Ba2Ir2Ga2B (C2/m) by r2SCAN meta-GGA -> shear modulus μ 24.0 GPa, Young's modulus 61.1 GPa, Poisson ratio 0.27, ρ_calc 8.03 g/cc, bulk modulus 40.6 GPa, universal elastic anisotropy index 1.2
Ag8TeSe2 (Cm, No. 8) by r2SCAN meta-GGA -> tellurium electric field gradient (Vzz) -8.54 ×10²¹ V/m², asymmetry parameter of the electric field gradient at Te 0.75, selenium electric field gradient (Vzz) 13.1 ×10²¹ V/m², asymmetry parameter of the electric field gradient at Se 0.94
ordered Ba0.5Sr0.5Pd (Amm2, No. 38) by r2SCAN meta-GGA -> avg. Bader vol. (Ba) 28.7 Å3, avg. Bader vol. (Sr) 21.6 Å3, avg. Bader vol. (Pd) 32.6 Å3
Ho2NdK3Te6 (C2/m, No. 12) by r2SCAN+rVV10 -> a-axis hole effective mass 0.38 m₀, b-axis hole effective mass 0.38 m₀, out-of-plane hole effective mass (⊥ ab) 2.2 m₀
Tl2AgCeCl6 (P21/c) by r2SCAN+U -> avg. Bader vol. (Tl) 32.3 Å3, avg. Bader vol. (Ag) 19.6 Å3, avg. Bader vol. (Ce) 19.9 Å3, avg. Bader vol. (Cl) 32.2 Å3
CdCu2Nd2 (Cmmm, No. 65) by r2SCAN meta-GGA -> avg. Bader vol. (Nd) 22.1 Å3, avg. Bader vol. (Cu) 19.7 Å3, avg. Bader vol. (Cd) 31.0 Å3
Ni6SiB2 (Immm, No. 71) by r2SCAN meta-GGA -> energy width ΔE of the hyperbolic window 0.00 eV, average interband dielectric loss factor ε″ over the 800–2500 nm band 50
Ga5CoNb (P4/mmm, No. 123) by r2SCAN meta-GGA -> free-carrier plasma energy without interband screening 4.95 eV, smallest principal value of unscreened ħω_p 3.32 eV, energy of the lowest-lying plasmon 15.54 eV, solar absorptance of an opaque sample 43 %, T_vis of a 10 nm film 24 %, energy width ΔE of the hyperbolic window 0.00 eV
Al3AuRh2 (P4/mmm, No. 123) by r2SCAN meta-GGA -> atomic volume 14 Å³/atom
C6H4B2O4 (Pbca, No. 61) by r2SCAN+rVV10 -> me* along c 4.3 m₀, me*[100] 9.2 m₀
ZnCa2Si3 (Imm2, No. 44) by r2SCAN meta-GGA -> avg. Bader vol. (Ca) 13.9 Å3, avg. Bader vol. (Zn) 20.7 Å3, avg. Bader vol. (Si) 24.7 Å3
GaIn6Mg (P4/mmm, No. 123) by r2SCAN meta-GGA (remark: metallic, and in good metals electrons carry most of the heat) -> B/G ratio 5.49, longitudinal wave speed cL 2.89 km/s, speed of sound (transverse waves) 1.11 km/s, Debye velocity 1.26 km/s, θD 129 K, amorphous limit of the lattice thermal conductivity 0.34 W/m·K